First-principles data

* amorphous SiO2 of ordinary density, built by bond switching, reaction Si-O + HF → Si-F + H-O of one molecule with one Si-O bond, at one 1.61 Å bond picked as typical, with the attacked Si bonded to 4 O, and the leaving O to 2 Si at an angle of 141° to the bond: r2SCAN+rVV10 (remark: this method missed its lab check on reaction energies; the glass is a bond-switching model) change in Gibbs free energy on reaction at 1 bar per gaseous species and 25 °C 0.63 eV, change in Gibbs free energy on reaction at 1 bar per gaseous species and 400 °C 1.19 eV, change in Gibbs free energy on reaction at 1 bar per gaseous species and 900 °C 1.89 eV
* InGaZnO₄ (amorphous), Zn atom (bonded to 3 O; to 4 O without the defect; 1.85 Å from the defect) at an O vacancy (charge 0; the missing O was bonded to 1 In and 2 Zn; nearest metals Zn at 1.9 Å, In at 1.9 Å, Zn at 2.3 Å, Ga at 2.8 Å and Ga at 3.0 Å): HSE06 on r2SCAN geometries (remark: such values missed their lab check; a learned potential made the glass) ⁶⁷Zn quadrupolar coupling constant C_Q 22.0 MHz